DFT results

With DFT-PBEsol, we obtain for Ag substituting for Al in V2AlC MAX phase (space group P63/mmc) (1 in 8) a density of electronic states g(E) within roughly 0.4 eV on either side of the Fermi level of 0.572 states/eV per atom. Calculations on zinc-site aluminum (Al_Zn) (site 2 of 4) in HgZn₂SSe₂ (space group Pm) (1 in 8) with PET-MAD-S 1.6 (machine-learned potential) yield a substitutional energy of -0.22 eV. With DFT-PBEsol, we obtain for the neutral carbon interstitial (Cᵢ) in Sc₃Se (space group P1) (32-atom cell, Sc-rich) (remark: doubtful: it relaxed to a cell whose proportions differ from the given one's by over 8%) an E_form of -0.26 eV. With PET-OMat-S+D3(BJ) (machine-learned potential), we obtain for a (100) slab of KAuBr₃ (space group C2/m) (5.4 Å film) a γ_surf of 0.23 J m-2. With DFT-PBEsol, we obtain for a (110) slab of Hf₂Nb₂CN₃ (space group P2/m) (5.3 Å film) a calculated Eg of 0.00 eV. Calculations on a (100) slab of YAgS₂ (space group P2/m) (19.4 Å film) with DFT (r2SCAN) yield an electron affinity χ of 2.80 eV. With vdW-DF2, we obtain for the (110) surface of RhAg8 (space group I4/mmm) (12.0 Å film) (remark: doubtful: it includes the strain energy of another functional's geometry) a γ_surf of 0.55 J m-2. With SevenNet-0 (machine-learned potential), we obtain for the (001) surface of Mg5Pt6Al (space group Immm) (18.7 Å film) a γ_surf of 1.19 J m-2. Calculations on a (100) slab of BaMg₂Ga₆ (space group Immm) (8.6 Å film) with AM05 (remark: doubtful: it includes the strain energy of another functional's geometry) yield a γ_surf of 0.82 J m-2. Calculations on Be₄Sn₄P₆BiSb (space group P1) with DFT (r2SCAN) yield a directionally averaged hole effective mass (harmonic mean) of 0.167 m_e and a mixing enthalpy with respect to C2 Be₂Sn₂P₃Sb and C2 Be₂Sn₂P₃Bi of 0.570 meV/atom. With rVV10, we obtain for a free-standing 2D crystal of Bi₂STeI₂ (space group Pm) (3 layers) a CBM effective mass of 0.22 m_e. Calculations on La₂AgAs₂S (space group C2/m) with hybrid DFT (HSE06) yield a cell volume per atom of 25.2 Å³/atom.